Simulation summary

- (110)-oriented TbMn4Al8 surface in I4/mmm, tetragonal, half a plane of Mn termination above 2 Al: DFT (r2SCAN) E_vac − E_F 4.35 eV
- (001)-oriented Ba5Au2In surface in I4/mcm, tetragonal, 2 Ba termination above BaAu2: DFT (r2SCAN) E_vac − E_F 2.43 eV
- (10-11)-oriented Laves phase Mg2Cu3Si surface, MgCu termination above Si: DFT (r2SCAN) E_vac − E_F 4.41 eV
- CaZn2In in Pmma, (101) surface, ending in Zn over In: DFT (r2SCAN) E_vac − E_F 4.08 eV
- (011)-oriented Sc5AsSe4 surface in Immm, orthorhombic, half a plane of Sc termination above Se, Sc, Se, Sc and As: DFT (r2SCAN) E_vac − E_F 2.63 eV
- Mg2Ni3Rh in R-3m, (10-11) surface, ending in half a plane of Ni over Mg: DFT (r2SCAN) E_vac − E_F 3.46 eV
- (100)-oriented Ti7WN8 surface in Fm-3m, cubic, Ti4N4 termination above Ti3WN4: DFT (r2SCAN) E_vac − E_F 2.86 eV
- (111)-oriented Sr2GaSi3 surface in Pmm2, orthorhombic, GaSi termination above 2 Sr: DFT (r2SCAN) E_vac − E_F 3.46 eV
- (110)-oriented B1 HfN surface, half a plane of HfN termination above HfN: DFT (r2SCAN) E_vac − E_F 2.75 eV [measured: HfN (Fm-3m): work function = 3.7 eV]
- (11-1)-oriented Hf5S8 surface in C2/m, monoclinic, 2 S termination above 2 Hf: DFT (r2SCAN) E_vac − E_F 3.94 eV
- (001)-oriented CoRhAs surface in Pnma, orthorhombic, Rh termination above As: DFT (r2SCAN) E_vac − E_F 4.53 eV
- (001)-oriented VCr2C2 surface in Cmcm, orthorhombic, VC termination above Cr: DFT (r2SCAN) E_vac − E_F 3.50 eV
- (120)-oriented In4Te3 surface in Pnnm, orthorhombic, half a plane of Te termination above In: r²SCAN+rVV10 E_vac − E_F 4.66 eV
- MoAl5 in P6322, (10-10) surface, ending in 4 Al over MoAl3: DFT (r2SCAN) E_vac − E_F 3.89 eV
- (10-11)-oriented Ti4Al2CN surface in P-3m1, trigonal, Al termination above Ti and N: DFT (r2SCAN) E_vac − E_F 4.04 eV
- (111)-oriented rocksalt YP surface in Fm-3m, cubic, half a plane of Y termination above P: DFT (r2SCAN) E_vac − E_F 1.78 eV
- Li2Ca3N6 in Pmma, (140) surface, ending in 0.5 Ca (out of CaN) over 0.5 N (out of 2 N), 0.5 N (out of CaN), half a plane of Li, half a plane of Li, CaN0.5 (out of CaN), half a plane of N, 1.5 N (out of 2 N), Ca0.5N (out of CaN) and Li: DFT (r2SCAN) E_vac − E_F 2.12 eV
- SrPd2Bi2 in P4/nmm, (101) surface, ending in PdBi over PdBi and Sr: r²SCAN+rVV10 E_vac − E_F 4.36 eV
- (20-3)-oriented PtSi3P2 surface in P1, triclinic, PtSi1.5P (out of PtSi2P) termination above SiP: DFT (r2SCAN) E_vac − E_F 4.84 eV
- L12 TaCo3 in Pm-3m, (100) surface, ending in 2 Co over TaCo: DFT (r2SCAN) E_vac − E_F 4.30 eV
- (110)-oriented LaPt4In surface in F-43m, cubic, half a plane of Pt termination above LaPt2In: DFT (r2SCAN) E_vac − E_F 3.98 eV
- (0001)-oriented NdAgPb surface in P6_3mc, hexagonal, half a plane of Nd termination above Pb: DFT (r2SCAN) E_vac − E_F 2.66 eV
- (001)-oriented WAs2 surface in C2/m, monoclinic, As termination above W: DFT (r2SCAN) E_vac − E_F 5.28 eV
- TiCuGe in Pnma, (100) surface, ending in Ti over Cu: DFT (r2SCAN) E_vac − E_F 3.04 eV
- (0001)-oriented Ti5Si3C surface in P6_3/mcm, hexagonal, Ti3Si3 termination above Ti2C: DFT (r2SCAN) E_vac − E_F 4.40 eV
- (112)-oriented VFe2B4 surface in Immm, orthorhombic, B termination above FeB: DFT (r2SCAN) E_vac − E_F 4.81 eV
- Nb3B2 in P4/mbm, (100) surface, ending in Nb over B: DFT (r2SCAN) E_vac − E_F 3.84 eV [measured: Nb3B2 (P4/mbm): work function = 3.35 eV (extrapolated to 0 K from linear high-temperature dependence)]
- (001)-oriented LaNiGa2 surface in Cmmm, orthorhombic, half a plane of La2Ga termination above Ni2Ga3: DFT (r2SCAN) E_vac − E_F 2.91 eV
- (310)-oriented Bi3O5 surface in C2/m, monoclinic, Bi termination above 2 O: DFT (r2SCAN) E_vac − E_F 4.43 eV
- (100)-oriented Fe2MnGe surface in P4/mmm, tetragonal, FeGe termination above FeMn: DFT (r2SCAN) E_vac − E_F 4.58 eV
- (100)-oriented YNiIn2 surface in Cmcm, orthorhombic, YNiIn2 termination above YNiIn2: DFT (r2SCAN) E_vac − E_F 4.10 eV
- CaRu2As2 in I4/mmm, (103) surface, ending in Ru over As: DFT (r2SCAN) E_vac − E_F 4.02 eV